When monoclinic ordered Sr0.75Ca0.25Sb2 (Cm) is calculated with vdW-DF-cx, the alloy formation enthalpy from the P21/m parent compounds SrSb2 and CaSb2 is 5.191 meV per atom.

We ran HSE06 on triclinic ordered Sr0.5Ca0.5Sb2 (P-1) and found that its alloy formation enthalpy from the P21/m parent compounds SrSb2 and CaSb2 is 7.842 meV per atom.